Compound	System	Method	Remark	Result
H_ad on the (100) face of Rh	1.7 H atoms/nm², most stable site	BEEF-vdW on rescaled rev-vdW-DF2 geometries	the same calculation in rev-vdW-DF2 missed its lab check on pure metals	adsorption energy (H taken from gaseous ½ H2, negative if exothermic) -0.31 eV
adsorbed O atom on Al3Sc(111) with mixed Al–Sc termination	1.1 O atoms/nm², most stable site	BEEF-vdW on rescaled rev-vdW-DF2 geometries	the same calculation in rev-vdW-DF2 missed its lab check on pure metals	adsorption energy (O taken from gaseous H2O minus H2, negative if exothermic) -2.16 eV
adsorbed H atom on IrSi(011) with Si termination	axes b < a < c, 1.3 H atoms/nm², most stable site	BEEF-vdW on rescaled rev-vdW-DF2 geometries	the same calculation in rev-vdW-DF2 missed its lab check on pure metals	adsorption energy (H taken from gaseous ½ H2, negative if exothermic) -0.24 eV
AlCl3 adsorbed on Ir(111)-(2×2)-O with 0.25 ML O in fcc hollows	coverage 0.98 per nm², intact	vdW-DF2	not checked against measurements	adsorption energy (against half a free Al2Cl6 molecule) -1.16 eV
AlMe2Cl adsorbed on α-cristobalite SiO2(101) with 4.9 NH2 per nm²	coverage 0.61 per nm², intact	ωB97M-V//r2SCAN+rVV10	not checked against measurements; the surface is metastable, as it has a lower form	adsorption energy (against half a free [AlMe2Cl]2 molecule) -1.08 eV
one He atom on free-standing pristine monolayer 1H-WSe2	-	HSE06-D3(BJ) on r2SCAN+rVV10 geometries	r2SCAN+rVV10 missed its lab check on the few such cases measured	adsorption energy (in its physisorption well, negative if bound) -0.012 eV; energy relative to the free gas (in its well within the opening) 4.72 eV
one Ar atom on free-standing graphene with a six-atom hole (one ring)	-	rev-vdW-DF2 on r2SCAN+rVV10 geometries	r2SCAN+rVV10 missed its lab check on the few such cases measured	adsorption energy (in its physisorption well, negative if bound) -0.095 eV
clean Si(001)-2×1 terminated by a monolayer of As	reaction As4(g) → As4* (adsorption of a growth species), 2.36 nm² cell	ωB97M-V//r2SCAN+rVV10	not checked against measurements	adsorption energy (negative if bound) -0.64 eV
AlMe3 adsorbed on bare monoclinic HfO2(001)	coverage 0.95 per nm², intact	RPBE-D3//r2SCAN+rVV10	not checked against measurements; the surface is metastable, as it has a lower form; at best metastable, as a reacted form is lower in r2SCAN+rVV10	adsorption energy (against half a free Al2Me6 molecule) -1.45 eV
single H2 molecule on freestanding graphene with a pore formed by removing one six-carbon ring and capping each of the 6 edge atoms with one H	-	rev-vdW-DF2 on r2SCAN+rVV10 geometries	r2SCAN+rVV10 missed its lab check on the few such cases measured	adsorption energy (in its physisorption well, negative if bound) -0.068 eV
DMAC (AlMe2Cl) on bare In0.5Ga0.5As(110)	coverage 0.69 per nm², intact	ωB97M-V//r2SCAN+rVV10	the same calculation in r2SCAN+rVV10 missed its lab check; the alloy is an ordered stand-in	adsorption energy (against half a free [AlMe2Cl]2 molecule) -1.04 eV
atomic F on the W(110) surface	1.8 F atoms/nm², most stable site	rev-vdW-DF2	this method missed its lab check on pure metals	adsorption energy (F taken from gaseous HF minus ½ H2, negative if exothermic) -1.23 eV
2×2 Al adatom structure of clean AlN(0001)	reaction GaCH3(g) → GaCH3* (adsorption of a growth species), 1.00 nm² cell	rev-vdW-DF2//r2SCAN+rVV10	not checked against measurements; includes a rearrangement of the surface	adsorption energy (negative if bound) -2.54 eV
AlMe3 adsorbed on fluorinated anatase TiO2(001), with 4.7 terminal F per nm²	coverage 0.78 per nm², intact	r2SCAN+rVV10	not checked against measurements; the real surface's reconstruction is left out; at best metastable, as a reacted form is lower in r2SCAN+rVV10	adsorption energy (against half a free Al2Me6 molecule) -0.92 eV
AlMe2Cl adsorbed on chlorinated α-Al2O3(0001), with 5.1 terminal Cl and 5.1 bridging OH per nm²	coverage 0.73 per nm², intact	rev-vdW-DF2//r2SCAN+rVV10	not checked against measurements	adsorption energy (against half a free [AlMe2Cl]2 molecule) -0.06 eV
one He atom on free-standing graphene with a divacancy whose 4 rim atoms are replaced by N	-	HSE06-D3(BJ) on r2SCAN+rVV10 geometries	r2SCAN+rVV10 missed its lab check on the few such cases measured	adsorption energy (in its physisorption well, negative if bound) -0.019 eV
AlMe3 adsorbed on hydroxylated β-Ga2O3(010), with 5.8 terminal OH and 5.8 bridging OH per nm²	coverage 0.73 per nm², intact	rev-vdW-DF2//r2SCAN+rVV10	not checked against measurements; at best metastable, as a reacted form is lower in r2SCAN+rVV10	adsorption energy (against half a free Al2Me6 molecule) -0.87 eV
BH3 on clean Co(0001)	coverage 1.19 per nm², intact	r2SCAN+rVV10	this method missed its lab check	adsorption energy (against half a free B2H6 molecule) -1.34 eV
AlMe3 adsorbed on hydroxylated bixbyite Y2O3(111), with 3.1 bridging OH per nm²	coverage 0.52 per nm², intact	RPBE-D3//r2SCAN+rVV10	not checked against measurements	adsorption energy (against half a free Al2Me6 molecule) -1.93 eV
AlMe3 adsorbed on fluorinated MgO(111), with 13.1 bridging F per nm²	coverage 1.09 per nm², intact	RPBE-D3//r2SCAN+rVV10	not checked against measurements	adsorption energy (against half a free Al2Me6 molecule) -0.11 eV
AlMe2Cl adsorbed on hydroxylated wurtzite ZnO(0001), with 5.6 bridging OH per nm²	coverage 0.92 per nm², intact	RPBE-D3//r2SCAN+rVV10	not checked against measurements; the slab has an unscreened polarization field; at best metastable, as a reacted form is lower in r2SCAN+rVV10; a bond of the surface opens	adsorption energy (against half a free [AlMe2Cl]2 molecule) -2.34 eV
adsorbed S atom on CoSi2(111) with Si termination	2.0 S atoms/nm², most stable site	rev-vdW-DF2	this method missed its lab check on pure metals; the thin clean slab is slightly more stable with its upper planes slid	adsorption energy (S taken from gaseous H2S minus H2, negative if exothermic) -1.14 eV
B_ad on the (110) face of Ta	1.6 B atoms/nm², most stable site	rev-vdW-DF2	this method missed its lab check on pure metals	adsorption energy (B taken from gaseous BH3 minus 3/2 H2, negative if exothermic) -1.07 eV
atomic N on the Si-terminated C54-TiSi2(111) surface	axes a < b < c, 1.5 N atoms/nm², most stable site	rev-vdW-DF2	this method missed its lab check on pure metals; the clean surface is partly reconstructed	adsorption energy (N taken from gaseous NH3 minus 3/2 H2, negative if exothermic) -0.47 eV